{"compound": "Mo(110)/baddeleyite-structured ZrO₂(111) interface", "method": "r2SCAN+rVV10", "interface distance d_int [Å]": 1.45}